Computed values

Compound; Space group; System; Theory; Remark; Result
Si (silicon); Fd-3m; Pd on Si's site at the perfect screw dislocation, Burgers vector 1/2⟨110⟩, line along ⟨110⟩, core structure: glide set, reconstructed with a double period, one defect per 15.4 Å of line; HSE06 on r2SCAN geometries; the same calculation in r2SCAN missed its lab check; "binding energy to the dislocation (positive = attractive) at a Fermi level 0.22 eV above the VBM 1.74 eV; binding energy to the dislocation (positive = attractive) at a Fermi level 0.95 eV above the VBM 1.80 eV"
SiC; P63mc; O on C's site at the Si core of the basal 90° Shockley partial, 4H polytype, Burgers vector 1/3⟨1-100⟩, line along ⟨11-20⟩, glide plane (0001), core structure: glide set, with the single-period reconstruction, one defect per 12.3 Å of line; DFT (r2SCAN); "this method missed its lab check in Si; the clean core has a lower form, which was corrected for"; "binding energy to the dislocation (positive = attractive) for a mid-gap Fermi level, charge state +1 at the core and +2 in the bulk 1.21 eV; E_b to the dislocation (q = +2, E_b > 0 attractive) 0.72 eV; E_b to the dislocation (q = +1, E_b > 0 attractive) 1.61 eV; E_b to the dislocation (q = 0, E_b > 0 attractive) 2.30 eV"